Computed values

With PBEsol, we obtain for Pt₃Rh₃Al₂ (space group Pmmm) a mean density of states in a window of roughly ±0.2 eV centred on E_F of 0.715 states/eV per atom, an isotropic shear modulus μ (Hill approximation) of 112.1 GPa, an E_VRH of 292.5 GPa, a Poisson's ratio from the Hill-averaged bulk and shear moduli of 0.305, an isotropic aggregate V_P of 5.332 km s⁻¹ and a polycrystalline shear wave velocity of 2.826 km s⁻¹.
With vdW-DF, we obtain for SnW₂O₈ (space group P3̄m1) a calculated energy band gap of 4.00 eV.
Calculations on AgGaClBr₃ (space group P1) with PBEsol (remark: doubtful) yield a directionally averaged hole effective mass (harmonic mean) of 2.508 m0.
With PBEsol, we obtain for Ru₃Pt (space group Imm2) (applied [100]–[010] shear of +1.5%) a mean density of states in a window of roughly ±0.2 eV centred on E_F of 1.060 states/eV per atom, a Fermi velocity averaged over the Fermi surface of 3.925 10⁵ m/s, a strain energy E_s of 1.162 meV atom⁻¹ and a τ of 1.822 GPa.
Calculations on MoNiAg₂Al₆ (space group Amm2) ([100] axis strained uniaxially by -1%) with MS-PBEl yield a mean density of states in a window of roughly ±0.2 eV centred on E_F of 0.300 states/eV per atom.
Calculations on neptunium(III) bromide (NpBr₃) (space group P6₃/m) with HSE06 yield a max. atomic spin moment m_s of 3.845 μB.
Calculations on C₆Al₂Cl₁₀N₂S₄ (space group P1̄) (6 GPa) with HSE06+D3 yield a density ρ of 2.520 g/cm^3, a mean nearest-neighbour (NN) spacing of 1.744 angstrom, a shortest Cl–X distance (X in the first shell) of 1.671 angstrom, a longest Cl–neighbour distance in the first coordination sphere of 2.160 angstrom and a volume change of -24.19 %.
With r2SCAN, we obtain for PdCu₄Ag₂In₂ (space group C2/m) an average volume per atom of 15.3 Å³/atom.
With r2SCAN, we obtain for Ti₂Rh₄Ni₂B (space group I4/mmm) ([110] axis strained uniaxially by +1%) an average volume per atom of 12.6 Å³/atom.
With r2SCAN, we obtain for pyrochlore bismuth tin oxide (under biaxial strain of -1% in the (110) plane) a calculated smallest valence-to-conduction band gap at the same k-point of 3.440 eV.
With EAM (force field), we obtain for Mg₅Zr₃ (space group I4/mmm) (under biaxial strain of -1.5% in the (001) plane) an average volume per atom of 21.1 Å³/atom.
With RPA@r²SCAN, we obtain for Sc4Ag2ZnAl (space group R-3m) a formation energy of -0.33 eV per atom.
With PET-OMat-S (machine-learned potential), we obtain for Ti₃Ru₄Zn (space group R3̄m) an average volume per atom of 14.4 Å³/atom.
With SOGGA11-X, we obtain for TlCrF₆ (space group R3̄) (under biaxial strain of +1.5% in the (0001) plane) a max. atomic spin moment m_s of 2.862 μB.
Calculations on Fe3CoPt4Ni4 (space group Pmm2) with PET-OMat-S (machine-learned potential) yield a minimum optical phonon frequency ω_min at the Γ point (imaginary modes negative) of 72.65 1/cm.
Calculations on VReFe4 (space group F-43m) with rMS-RPBEl (remark: doubtful) yield a formation energy of 0.01 eV per atom.
Calculations on Ru₄Rh₃Co (space group Pm) (under biaxial strain of -0.8% in the (001) plane) with PBEsol yield an a of 4.593 angstrom, a b of 2.651 angstrom, a c of 8.495 angstrom, a density ρ of 12.39 g/cm^3, a mean nearest-neighbour (NN) spacing of 2.595 angstrom and a shortest Co–X distance (X in the first shell) of 2.569 angstrom.
Calculations on Cd₅MnPt₆ (space group Immm) with SevenNet-0 (machine-learned potential) (remark: without LO-TO splitting) yield a highest phonon wavenumber at q = 0 (without LO–TO splitting) of 175 1/cm.
With r2SCAN, we obtain for BaHfAs₂O₈ (space group P3̄m1) an electron effective mass of 0.49 m0.
With TASK, we obtain for BaPb₅ZrO₈ (space group Immm) a calculated smallest valence-to-conduction band gap at the same k-point of 1.966 eV.
With PBEsol, we obtain for PdAu₅Zn₄ (space group Cmmm) a calculated energy band gap of 0.00 eV.
Calculations on Zr₄NbCN₄ (space group R3m) ((0001) plane strained biaxially by +3.6%, remaining dimensions unchanged) with PET-MAD-S 1.6 (machine-learned potential) yield a strain energy E_s of 49.30 meV atom⁻¹ and an avg. in-plane stress (+ = tension) of 17.14 GPa.
Calculations on MgFePdPt (space group Pmma) (Pmma ordering, 100% unlike pairs) with r2SCAN yield an average volume per atom of 14.7 Å³/atom.
With r2SCAN, we obtain for V₂Mn₃Au (space group P6₃/mmc) (using the Nb₂Mn₃Au cell parameters) an elastic constant C33 of 230.2 GPa, an elastic constant C44 of 56.89 GPa, a Poisson's ratio from the Hill-averaged bulk and shear moduli of 0.319, an isotropic aggregate V_P of 5.046 km s⁻¹, a polycrystalline shear wave velocity of 2.604 km s⁻¹ and a Θ_D (elastic) of 360.0 K.